Calculated properties

Q: What does AM05 give for a (110) slab of La$_2$AsTe (space group P4/mmm, #123) (12.5 Å film) (remark: doubtful)?
A: The DOS near E$_F$ (about ±0.2 eV) is 0.377 states/eV per atom.